{"formula": "bare copper(111)", "case": "reaction SiC4H11* → C4H9* + SiH* + H* at a full inhibitor layer of butylsilane (bound by SiH3(nBu) → SiC4H11* + ½ H2; 6.1 per nm²), cell footprint 1.48 nm²", "xc": "transition-state theory on rev-vdW-DF2//r2SCAN+rVV10", "remark": "r2SCAN+rVV10 missed its lab check on layers' densities and losses; a higher saddle may lie on the way; a surface atom is also pulled from its site; other bonds change too; the product can fall back, so it assumes a further step that takes 1 s; the products may lie far above their lowest places; with estimated vibrations", "log10 of the net rate per site in s⁻¹, ignoring competing reactions (150 °C)": -17.3, "log10 of the net rate per site in s⁻¹, ignoring competing reactions (250 °C)": -14.1, "log10 of the net rate per site in s⁻¹, ignoring competing reactions (350 °C)": -11.9, "log10 of the net rate per site in s⁻¹, ignoring competing reactions (450 °C)": -10.4}
{"formula": "amorphous HfO2 with 6.7 OH per nm²", "case": "reaction O-H* + HfCl4 → O-HfCl3* + HCl at a full inhibitor layer of isopropanol (bound by iPrOH + OH* → C3H7O* + H2O; 5.0 per nm²), 1.19 nm² cell, gas at 10 Pa", "xc": "transition-state theory on optB88-vdW//r2SCAN+rVV10", "remark": "not checked against measurements; from a constrained structure, not a true saddle; includes a rearrangement of the surface; one patch of a glass that a learned potential made; other bonds change too; with estimated vibrations", "log10 of the net rate per site in s⁻¹, ignoring competing reactions (150 °C)": -22.6, "log10 of the net rate per site in s⁻¹, ignoring competing reactions (250 °C)": -18.5, "log10 of the net rate per site in s⁻¹, ignoring competing reactions (350 °C)": -15.7}
{"formula": "dried a-SiO2 with strained, exposed Si sites and 1.4 free OH/nm²", "case": "reaction [C6H5N]H* + Ru(EtCp)2 → [C6H5N]Ru(EtCp)* + EtCpH (Ru(EtCp)2 = bis(ethylcyclopentadienyl)ruthenium) at a full inhibitor layer of aniline (bound by aniline → C6H6N* + H*; 1.4 per nm²), surface cell area 1.45 nm², p = 10 Pa", "xc": "transition-state theory on optB88-vdW//r2SCAN+rVV10", "remark": "not checked against measurements; one patch of a glass that a learned potential made; the slab has a lower form; with estimated vibrations", "log10 of the net rate per site in s⁻¹, ignoring competing reactions (150 °C)": -23.5, "log10 of the net rate per site in s⁻¹, ignoring competing reactions (250 °C)": -19.6, "log10 of the net rate per site in s⁻¹, ignoring competing reactions (350 °C)": -16.9}
{"formula": "Si(100)-(2×1), with one NH2 and one H on each dimer, and every NH2 on the same side of the row", "case": "reaction N-H* + HfCp(NMe2)3 → N-Hf(C5H5)(NMe2)2* + HNMe2 (HfCp(NMe2)3 = (cyclopentadienyl)tris(dimethylamido)hafnium), 1.18 nm² cell, gas at 10 Pa", "xc": "transition-state theory on r2SCAN+rVV10", "remark": "this method missed its lab check on sticking probabilities", "log10 of the net rate per site in s⁻¹, ignoring competing reactions (150 °C)": -2.1, "log10 of the net rate per site in s⁻¹, ignoring competing reactions (250 °C)": -2.7, "log10 of the net rate per site in s⁻¹, ignoring competing reactions (350 °C)": -3.1, "log10 of the net rate per site in s⁻¹, ignoring competing reactions (450 °C)": -3.3}
{"formula": "bare ruthenium(0001)", "case": "reaction C6H9* + H2O → BuCCH + OH* at a full inhibitor layer of 1-hexyne (bound by BuCCH → C6H9* + ½ H2; 6.3 per nm²), surface cell area 1.57 nm², p = 10 Pa", "xc": "transition-state theory on optB88-vdW//r2SCAN+rVV10", "remark": "r2SCAN+rVV10 missed its lab check on layers' densities and losses; a higher saddle may lie on the way; a lower path may exist; other bonds change too; the loss may only thin the layer", "log10 of the net rate per site in s⁻¹, ignoring competing reactions (150 °C)": -16.6, "log10 of the net rate per site in s⁻¹, ignoring competing reactions (250 °C)": -11.7, "log10 of the net rate per site in s⁻¹, ignoring competing reactions (350 °C)": -8.7, "log10 of the net rate per site in s⁻¹, ignoring competing reactions (450 °C)": -7.2}
{"formula": "amorphous MoO3 surface bearing 4.1 OH groups per square nanometer, a model of the native oxide on Mo metal", "case": "reaction C6H6N* + H2 → aniline + H* at a full inhibitor layer of aniline (bound by aniline + OH* → C6H6N* + H2O; 2.7 per nm²), surface cell area 1.46 nm², p = 10 Pa", "xc": "transition-state theory on HSE06-D3(BJ)//r2SCAN+rVV10", "remark": "r2SCAN+rVV10 missed its lab check on layers' densities and losses; a lower path may exist; a structure isn't fully relaxed; one patch of a glass that a learned potential made", "log10 of the net rate per site in s⁻¹, ignoring competing reactions (150 °C)": -21.0, "log10 of the net rate per site in s⁻¹, ignoring competing reactions (250 °C)": -16.5, "log10 of the net rate per site in s⁻¹, ignoring competing reactions (350 °C)": -13.4, "log10 of the net rate per site in s⁻¹, ignoring competing reactions (450 °C)": -11.2}
{"formula": "bare tungsten(110)", "case": "reaction [C4H9S]* + LaCp3 → C5H5* + [C4H9S]La(C5H5)2 (LaCp3 = tris(cyclopentadienyl)lanthanum) at a full inhibitor layer of butanethiol (bound by BuSH → C4H9S* + ½ H2; 6.1 per nm²), surface cell area 1.48 nm², p = 10 Pa", "xc": "transition-state theory on r2SCAN+rVV10", "remark": "not checked against measurements; an inhibitor lifts off the surface, over an unknown barrier; from a constrained structure, not a true saddle; the final products' energy is unknown; with estimated vibrations", "log10 of the net rate per site in s⁻¹, ignoring competing reactions (150 °C)": -84.9, "log10 of the net rate per site in s⁻¹, ignoring competing reactions (250 °C)": -69.2, "log10 of the net rate per site in s⁻¹, ignoring competing reactions (350 °C)": -58.5}
{"formula": "bare (100) face of TiN", "case": "reaction [C4H9S]* + ZrCp(NMe2)3 → NMe2* + [C4H9S]Zr(C5H5)(NMe2)2 (ZrCp(NMe2)3 = (cyclopentadienyl)tris(dimethylamido)zirconium) at a full inhibitor layer of butanethiol (bound by BuSH → C4H9S* + ½ H2; 5.6 per nm²), less one molecule per cell,, surface cell area 1.78 nm², p = 10 Pa", "xc": "transition-state theory on rev-vdW-DF2//r2SCAN+rVV10", "remark": "not checked against measurements; from a constrained structure, not a true saddle; its electronic state is in doubt; the final products' energy is unknown; the reference layer relaxed to a lower form; with estimated vibrations", "log10 of the net rate per site in s⁻¹, ignoring competing reactions (150 °C)": -60.1, "log10 of the net rate per site in s⁻¹, ignoring competing reactions (250 °C)": -50.0, "log10 of the net rate per site in s⁻¹, ignoring competing reactions (350 °C)": -43.1}
{"formula": "bare Mo(110)", "case": "reaction C7H15F3NSi* → CH2* + C6H13F3NSi* at a full inhibitor layer of (dimethylamino)dimethyl(3,3,3-trifluoropropyl)silane (bound by SiMe2(C2H4CF3)(NMe2) → SiC7H15NF3* + ½ H2; 2.0 per nm²), 1.54 nm² cell", "xc": "transition-state theory on r2SCAN+rVV10", "remark": "this method missed its lab check on layers' densities and losses; faster ways of decomposing weren't searched; the product can fall back, so it assumes a further step that takes 1 s; the products may lie far above their lowest places; the reference surface relaxed to a lower form; with estimated vibrations", "log10 of the net rate per site in s⁻¹, ignoring competing reactions (150 °C)": 4.4, "log10 of the net rate per site in s⁻¹, ignoring competing reactions (250 °C)": 3.5, "log10 of the net rate per site in s⁻¹, ignoring competing reactions (350 °C)": 2.8, "log10 of the net rate per site in s⁻¹, ignoring competing reactions (450 °C)": 2.4}
{"formula": "bare cobalt(0001)", "case": "reaction Hf(OiPr)4 → C12H27HfO4* + H* (by C-H scission; Hf(OiPr)4 = tetraisopropoxohafnium), surface cell area 1.47 nm², p = 10 Pa", "xc": "transition-state theory on optB88-vdW//r2SCAN+rVV10", "remark": "r2SCAN+rVV10 missed its lab check on sticking probabilities; assumes that the H is carried off; with estimated vibrations", "log10 of the net rate per site in s⁻¹, ignoring competing reactions (150 °C)": 3.8, "log10 of the net rate per site in s⁻¹, ignoring competing reactions (250 °C)": 4.0, "log10 of the net rate per site in s⁻¹, ignoring competing reactions (350 °C)": 4.0, "log10 of the net rate per site in s⁻¹, ignoring competing reactions (450 °C)": 4.0}
{"formula": "Cu2O(100) with 5.6 bridging OH/nm² (model of native copper oxide)", "case": "reaction O-H* + MoO2(acac)2 → O-MoO(OH)(acac)2* (MoO2(acac)2 = bis(acetylacetonato)dioxomolybdenum), surface cell area 1.43 nm², p = 10 Pa", "xc": "transition-state theory on optB88-vdW//r2SCAN+rVV10", "remark": "r2SCAN+rVV10 missed its lab check on sticking probabilities; a higher saddle may lie on the way; an unconfirmed saddle; crowded by its periodic images; from a constrained structure, not a true saddle; the product can fall back, so it assumes a further step that takes 1 s; with estimated vibrations", "log10 of the net rate per site in s⁻¹, ignoring competing reactions (150 °C)": -0.3, "log10 of the net rate per site in s⁻¹, ignoring competing reactions (250 °C)": -2.4, "log10 of the net rate per site in s⁻¹, ignoring competing reactions (350 °C)": -4.7, "log10 of the net rate per site in s⁻¹, ignoring competing reactions (450 °C)": -6.4}
{"formula": "amorphous WO3 slab with a surface OH density of 4.1 per nm², modeling the native oxide on tungsten", "case": "reaction O-H* + Si(nPr)(OMe)3 → O-Si(nPr)(OMe)2* + MeOH (Si(nPr)(OMe)3 = trimethoxy(propyl)silane), surface cell area 1.46 nm², p = 10 Pa", "xc": "transition-state theory on HSE06-D3(BJ)//r2SCAN+rVV10", "remark": "r2SCAN+rVV10 missed its lab check on sticking probabilities; a higher saddle may lie on the way; an approximate top, which may be no true saddle; one patch of a glass that a learned potential made; with estimated vibrations", "log10 of the net rate per site in s⁻¹, ignoring competing reactions (150 °C)": 0.3, "log10 of the net rate per site in s⁻¹, ignoring competing reactions (250 °C)": -0.7, "log10 of the net rate per site in s⁻¹, ignoring competing reactions (350 °C)": -1.3, "log10 of the net rate per site in s⁻¹, ignoring competing reactions (450 °C)": -1.7}
{"formula": "OH-terminated amorphous Al2O3 (7.2 OH nm⁻²)", "case": "reaction MoF6 → MoF5* + F* at a full inhibitor layer of ethanol (bound by EtOH + OH* → C2H5O* + H2O; 5.4 per nm²), less one molecule per cell,, surface cell area 1.11 nm², p = 10 Pa", "xc": "transition-state theory on HSE06-D3(BJ)//r2SCAN+rVV10", "remark": "not checked against measurements; one patch of a glass that a learned potential made; other bonds change too; the inhibitors move aside, over an unknown barrier; the product can fall back, so it assumes a further step that takes 1 s; the slab has a lower form; with estimated vibrations", "log10 of the net rate per site in s⁻¹, ignoring competing reactions (250 °C)": -9.4, "log10 of the net rate per site in s⁻¹, ignoring competing reactions (400 °C)": -7.7}
{"formula": "hydroxylated m-ZrO2(-111) with 4.5 bridging OH/nm²", "case": "reaction Zr(NMe2)4 → Zr(NMe2)4* (between the inhibitors; Zr(NMe2)4 = tetrakis(dimethylamido)zirconium) at a full inhibitor layer of butanethiol (bound by BuSH + OH* → C4H9S* + H2O; 3.0 per nm²), less one molecule per cell,, surface cell area 1.33 nm², p = 10 Pa", "xc": "transition-state theory on r2SCAN+rVV10", "remark": "not checked against measurements; a lower path may exist; from a constrained structure, not a true saddle; the product can fall back, so it assumes a further step that takes 1 s; the top may be a constrained point on the way into the layer; with estimated vibrations", "log10 of the net rate per site in s⁻¹, ignoring competing reactions (150 °C)": 0.3, "log10 of the net rate per site in s⁻¹, ignoring competing reactions (250 °C)": -3.5, "log10 of the net rate per site in s⁻¹, ignoring competing reactions (350 °C)": -6.4}
{"formula": "unpassivated (010)-oriented NiSi (Pnma axes, with b the smallest lattice constant)", "case": "reaction MoO2Cl2 → MoO2Cl* + Cl* at a full inhibitor layer of butanethiol (bound by BuSH → C4H9S* + H*; 4.4 per nm²), less one molecule per cell,, surface cell area 1.13 nm², p = 10 Pa", "xc": "transition-state theory on optB88-vdW//r2SCAN+rVV10", "remark": "not checked against measurements; from a constrained structure, not a true saddle; the reference layer relaxed to a lower form; the slab has a lower form; the top may be a constrained point on the way into the layer; with estimated vibrations", "log10 of the net rate per site in s⁻¹, ignoring competing reactions (250 °C)": 3.1, "log10 of the net rate per site in s⁻¹, ignoring competing reactions (400 °C)": 2.3, "log10 of the net rate per site in s⁻¹, ignoring competing reactions (550 °C)": 0.0}
{"formula": "amorphous Si3N4 with 4.3 NH2 and 4.3 NH per 100 Å² of surface", "case": "reaction N-[C6H12BO2]* + HfCl4 → N-HfCl3* + [C6H12BO2]Cl at a full inhibitor layer of pinacolborane (bound by HBpin + H* → BC6H12O2* + H2; 1.7 per nm²), less one molecule per cell,, surface cell area 1.16 nm², p = 10 Pa", "xc": "transition-state theory on r2SCAN+rVV10", "remark": "not checked against measurements; its edge-sharing tetrahedra may be unusually reactive; one patch of a glass that a learned potential made; the slab has a lower form; with estimated vibrations", "log10 of the net rate per site in s⁻¹, ignoring competing reactions (150 °C)": -15.5, "log10 of the net rate per site in s⁻¹, ignoring competing reactions (250 °C)": -10.1, "log10 of the net rate per site in s⁻¹, ignoring competing reactions (350 °C)": -6.3}
{"formula": "OH-terminated disordered RuO2 layer on Ru(0001) at 3.8 OH/nm², modelling native ruthenium oxide", "case": "reaction O-H* + Ru(EtCp)2 → O-Ru(EtCp)* + EtCpH (Ru(EtCp)2 = bis(ethylcyclopentadienyl)ruthenium) at a full inhibitor layer of bis(dimethylamino)dimethylsilane (bound by SiMe2(NMe2)2 + H* → SiC4H12N* + C2H7N; 1.9 per nm²), surface cell area 1.57 nm², p = 10 Pa", "xc": "transition-state theory on r2SCAN+rVV10", "remark": "not checked against measurements; a spectator ligand has slipped on or left its metal; one patch of a glass that a learned potential made; with estimated vibrations", "log10 of the net rate per site in s⁻¹, ignoring competing reactions (150 °C)": -23.5, "log10 of the net rate per site in s⁻¹, ignoring competing reactions (250 °C)": -19.4, "log10 of the net rate per site in s⁻¹, ignoring competing reactions (350 °C)": -16.5}